At the TASK level, a Si vacancy near the interface of SiO2 on the polar faces of 4H-SiC (model 4) (3.8 Å from the SiO<sub>2</sub>/4H-SiC(000-1) interface (C face, interface 2), on the SiC side, site bonded to 4 C) (remark: one site in one model; shallow levels aren't counted; the defect moves or rebonds away from this site) shows a favoured charge state with the Fermi energy at the 4H-SiC VBM of 2 e and a q at E<sub>F</sub> = E<sub>CBM</sub> (4H-SiC) of -3 e.